tetragonal Ba<sub>2</sub>Bi<sub>3</sub>Pt<sub>4</sub>Sb (P-4m2); r2SCAN+rVV10; average volume per atom: 25.6 A^3/atom
triclinic C<sub>13</sub>H<sub>14</sub>BrCuN<sub>3</sub>O<sub>6</sub> (P-1); r2SCAN+rVV10; average volume per atom: 9.7 A^3/atom